Crystal  Space group  Functional  Remark  Result
Au2SrGeS4  I222, no. 23  r²SCAN  -  onset of strong absorption (10 per μm) 2.779 eV; reflectance at 589 nm 22.65 %; refractive index at 589 nm 2.816; extinction coefficient at 589 nm 0.028; refractive index at 193 nm 2.291; extinction coefficient at 193 nm 1.633
NbTaLu2O8  P2, no. 3  SevenNet-0 (machine-learned potential)  doubtful: it relaxed to a cell whose proportions differ from the given one's by over 8%  bulk modulus 116 GPa
AlNiRh  P3m1, no. 156  DFT-LDA  doubtful  magnetic moment 0.00 μB per atom
Ru2CaBa3O9  P-3m1, no. 164  GGA-PBEsol  -  formation energy -2.22 eV per atom